{"formula": "ordered Si0.5Ge0.5", "sg": "P-3m1, No. 164", "xc": "r2SCAN meta-GGA", "density [g/cm³]": 3.917, "mean distance to the nearest neighbour [Å]": 2.396, "lattice constant a [Å]": 3.907, "lattice constant c [Å]": 6.460, "shortest distance from Si to another atom [Å]": 2.379}
{"formula": "Zn5MgTeSSe4", "sg": "Cm, No. 8", "xc": "r2SCAN meta-GGA", "density [g/cm³]": 4.822, "mean distance to the nearest neighbour [Å]": 2.445, "lattice constant a [Å]": 21.11, "lattice constant b [Å]": 4.043, "lattice constant c [Å]": 6.672, "β of the conventional cell [°]": 90.24}
{"formula": "NiNa2Sr2O2Se2", "sg": "I4/mmm, No. 139", "xc": "GGA-PBEsol", "density [g/cm³]": 4.720, "mean distance to the nearest neighbour [Å]": 2.489, "lattice constant a [Å]": 3.986, "lattice constant c [Å]": 20.81, "mean distance from the Na site to its 8 nearest neighbours [Å]": 2.814}
{"formula": "PbAlMn", "sg": "Pnma, No. 62", "xc": "r2SCAN meta-GGA", "density [g/cm³]": 7.712, "mean distance to the nearest neighbour [Å]": 2.719, "lattice constant a [Å]": 6.940, "lattice constant b [Å]": 3.075, "lattice constant c [Å]": 11.67, "mean distance from the Pb site to its 14 nearest neighbours [Å]": 3.360}
{"formula": "InCo2Sc", "sg": "Fm-3m, No. 225", "xc": "r2SCAN meta-GGA", "density [g/cm³]": 7.918, "mean distance to the nearest neighbour [Å]": 2.664, "lattice constant a [Å]": 6.152, "mean distance from the Sc site to its 8 nearest neighbours [Å]": 2.664}
{"formula": "AlOsCl6", "sg": "R-3m, No. 166", "xc": "r2SCAN meta-GGA", "remark": "not the ground state", "density [g/cm³]": 2.720, "mean distance to the nearest neighbour [Å]": 2.338, "lattice constant a [Å]": 12.34, "lattice constant c [Å]": 5.969, "mean distance from the Al site to its 14 nearest neighbours [Å]": 3.509}
{"formula": "TaKO3", "sg": "Pm-3m, No. 221", "case": "under biaxial strain of -1.5% in the (110) plane", "xc": "r2SCAN meta-GGA", "density [g/cm³]": 7.119, "mean distance to the nearest neighbour [Å]": 2.141, "shortest distance from Ta to its first shell of neighbours [Å]": 1.968, "longest distance from Ta to its first shell of neighbours [Å]": 1.993, "strain normal to the (110) plane [%]": 1.002, "expt.": "unstrained TaKO3 (cubic perovskite, Pm-3m): density = 7.022 g/cm³ (calculated from crystal structure)"}
{"formula": "Al3NiTi2", "sg": "R-3m, No. 166", "xc": "r2SCAN meta-GGA", "density [g/cm³]": 4.430, "mean distance to the nearest neighbour [Å]": 2.588, "lattice constant a [Å]": 5.097, "lattice constant c [Å]": 11.77, "mean distance from the Ti site to its 16 nearest neighbours [Å]": 2.964}
{"formula": "KPS2", "sg": "P-3m1, No. 164", "xc": "HSE06 hybrid DFT", "density [g/cm³]": 2.640, "mean distance to the nearest neighbour [Å]": 2.651, "lattice constant a [Å]": 3.659, "lattice constant c [Å]": 7.281, "mean distance from the P site to its 6 nearest neighbours [Å]": 2.487}
{"formula": "ordered Ba1.5Sr0.5N2Br", "sg": "P1, No. 1", "xc": "r2SCAN meta-GGA", "density [g/cm³]": 4.943, "mean distance to the nearest neighbour [Å]": 2.181, "lattice constant a [Å]": 4.298, "lattice constant b [Å]": 7.169, "lattice constant c [Å]": 8.239, "mean distance from the Br site to its 6 nearest neighbours [Å]": 3.395}
{"formula": "ordered Hg0.8Cd0.2S", "sg": "R3m, No. 160", "xc": "r2SCAN meta-GGA", "density [g/cm³]": 6.890, "mean distance to the nearest neighbour [Å]": 2.560, "lattice constant a [Å]": 4.187, "lattice constant c [Å]": 51.20, "mean distance from the Cd site to its 4 nearest neighbours [Å]": 2.549}
{"formula": "InCdTi10", "sg": "C2/m, No. 12", "xc": "r2SCAN meta-GGA", "density [g/cm³]": 5.506, "mean distance to the nearest neighbour [Å]": 2.868, "lattice constant a [Å]": 8.358, "lattice constant b [Å]": 8.278, "lattice constant c [Å]": 6.499, "β of the conventional cell [°]": 108.7}